{"formula": "AlAgZr", "sg": "P63/mmc", "xc": "EAM (force field)", "remark": "doubtful: it relaxed to a cell whose proportions differ from the given one's by over 8%; without LO-TO splitting", "highest phonon wavenumber at q = 0 (without LO–TO splitting) [cm⁻¹]": 243}
{"formula": "Ag2V3", "sg": "I4/mmm", "xc": "MACE-MPA-0 (machine-learned potential)", "remark": "doubtful: it relaxed to a cell whose proportions differ from the given one's by over 8%; without LO-TO splitting", "highest phonon wavenumber at q = 0 (without LO–TO splitting) [cm⁻¹]": 226}
{"formula": "NaRbTeBr6", "sg": "P312", "xc": "DFT-PBEsol", "remark": "without LO-TO splitting", "highest phonon wavenumber at q = 0 (without LO–TO splitting) [cm⁻¹]": 202}
{"formula": "Co2Mn3", "sg": "C2/c", "xc": "PET-OMat-S (machine-learned potential)", "remark": "without LO-TO splitting", "highest phonon wavenumber at q = 0 (without LO–TO splitting) [cm⁻¹]": 293}
{"formula": "Ta2WGe3Si3", "sg": "C2", "xc": "DFT-PBEsol", "remark": "without LO-TO splitting", "highest phonon wavenumber at q = 0 (without LO–TO splitting) [cm⁻¹]": 375}
{"formula": "V2TiHfN4", "sg": "R3m", "xc": "DFT-PBEsol", "remark": "without LO-TO splitting", "highest phonon wavenumber at q = 0 (without LO–TO splitting) [cm⁻¹]": 601}
{"formula": "BiBa4I5", "sg": "Immm", "xc": "MACE-MPA-0 (machine-learned potential)", "remark": "without LO-TO splitting", "highest phonon wavenumber at q = 0 (without LO–TO splitting) [cm⁻¹]": 102}
{"formula": "Rh2Pd13", "sg": "P-1", "xc": "SevenNet-l3i5 (machine-learned potential)", "remark": "without LO-TO splitting", "highest phonon wavenumber at q = 0 (without LO–TO splitting) [cm⁻¹]": 191}
{"formula": "Fe6SiGe2", "sg": "P-62m", "xc": "DFT-PBEsol", "remark": "without LO-TO splitting", "highest phonon wavenumber at q = 0 (without LO–TO splitting) [cm⁻¹]": 424}
{"formula": "HfPtCuIn", "sg": "F-43m", "xc": "PET-OMat-S (machine-learned potential)", "remark": "without LO-TO splitting", "highest phonon wavenumber at q = 0 (without LO–TO splitting) [cm⁻¹]": 148}
{"formula": "Li2TlAsI6", "sg": "R-3", "xc": "DFT-PBEsol", "remark": "without LO-TO splitting", "highest phonon wavenumber at q = 0 (without LO–TO splitting) [cm⁻¹]": 250}
{"formula": "Fe2Na2OSe2", "sg": "I4/mmm", "xc": "DFT (r2SCAN)", "remark": "without LO-TO splitting", "highest phonon wavenumber at q = 0 (without LO–TO splitting) [cm⁻¹]": 448}
{"formula": "ZnHf2N", "sg": "R-3m", "xc": "DFT-PBEsol", "remark": "without LO-TO splitting", "highest phonon wavenumber at q = 0 (without LO–TO splitting) [cm⁻¹]": 545}
{"formula": "Sn3IrCa", "sg": "I4mm", "xc": "DFT-PBEsol", "remark": "without LO-TO splitting", "highest phonon wavenumber at q = 0 (without LO–TO splitting) [cm⁻¹]": 216}
{"formula": "NaCsPo", "sg": "P4/nmm", "xc": "DFT (LDA)", "remark": "without LO-TO splitting", "highest phonon wavenumber at q = 0 (without LO–TO splitting) [cm⁻¹]": 172}
{"formula": "ZnHgS2", "sg": "Cm", "xc": "MACE-MPA-0 (machine-learned potential)", "remark": "without LO-TO splitting", "highest phonon wavenumber at q = 0 (without LO–TO splitting) [cm⁻¹]": 293}
{"formula": "RhZrHf4", "sg": "P4/mmm", "xc": "DFT-PBEsol", "remark": "without LO-TO splitting", "highest phonon wavenumber at q = 0 (without LO–TO splitting) [cm⁻¹]": 164}
{"formula": "PtSrH4", "sg": "Immm", "xc": "DFT-PBEsol", "remark": "without LO-TO splitting", "highest phonon wavenumber at q = 0 (without LO–TO splitting) [cm⁻¹]": 2098}
{"formula": "AlCsSe2", "sg": "C2/c", "xc": "DFT-PBEsol", "remark": "without LO-TO splitting", "highest phonon wavenumber at q = 0 (without LO–TO splitting) [cm⁻¹]": 435}
{"formula": "MnTiSc2Si2", "sg": "P-4m2", "xc": "DFT-PBEsol", "remark": "without LO-TO splitting", "highest phonon wavenumber at q = 0 (without LO–TO splitting) [cm⁻¹]": 382}
{"formula": "NbTa2Hf2C5", "sg": "I4/mmm", "xc": "SevenNet-l3i5 (machine-learned potential)", "remark": "without LO-TO splitting", "highest phonon wavenumber at q = 0 (without LO–TO splitting) [cm⁻¹]": 617}
{"formula": "GaHf5", "sg": "Cmmm", "xc": "PET-MAD-S 1.6 (machine-learned potential)", "remark": "without LO-TO splitting", "highest phonon wavenumber at q = 0 (without LO–TO splitting) [cm⁻¹]": 151}
{"formula": "Ti2In2O7", "sg": "C2/m", "xc": "MACE-MPA-0 (machine-learned potential)", "remark": "without LO-TO splitting", "highest phonon wavenumber at q = 0 (without LO–TO splitting) [cm⁻¹]": 811}
{"formula": "W3Zr3N4", "sg": "C2", "xc": "DFT-PBEsol", "remark": "without LO-TO splitting", "highest phonon wavenumber at q = 0 (without LO–TO splitting) [cm⁻¹]": 641}
{"formula": "SnCuRhMg", "sg": "F-43m", "xc": "SevenNet-l3i5 (machine-learned potential)", "remark": "without LO-TO splitting", "highest phonon wavenumber at q = 0 (without LO–TO splitting) [cm⁻¹]": 216}
{"formula": "Ga2Zn2Au5", "sg": "C2/m", "xc": "DFT-PBEsol", "remark": "without LO-TO splitting", "highest phonon wavenumber at q = 0 (without LO–TO splitting) [cm⁻¹]": 189}
{"formula": "In3Ga2As4Sb", "sg": "Cm", "xc": "PET-OMat-S (machine-learned potential)", "remark": "without LO-TO splitting", "highest phonon wavenumber at q = 0 (without LO–TO splitting) [cm⁻¹]": 235}
{"formula": "Mg3SeTe2", "sg": "Cc", "xc": "DFT-PBEsol", "remark": "without LO-TO splitting", "highest phonon wavenumber at q = 0 (without LO–TO splitting) [cm⁻¹]": 285}
{"formula": "Ni2PdCo", "sg": "R3m", "xc": "EAM (force field)", "remark": "without LO-TO splitting", "highest phonon wavenumber at q = 0 (without LO–TO splitting) [cm⁻¹]": 292}
{"formula": "Ga5N2PAs2", "sg": "R3m", "xc": "DFT-PBEsol", "remark": "without LO-TO splitting", "highest phonon wavenumber at q = 0 (without LO–TO splitting) [cm⁻¹]": 600}
{"formula": "MoW3V3", "sg": "P-1", "xc": "MACE-MPA-0 (machine-learned potential)", "remark": "without LO-TO splitting", "highest phonon wavenumber at q = 0 (without LO–TO splitting) [cm⁻¹]": 281}
{"formula": "In3BiS6", "sg": "P21/m", "xc": "DFT-PBEsol", "remark": "without LO-TO splitting", "highest phonon wavenumber at q = 0 (without LO–TO splitting) [cm⁻¹]": 333}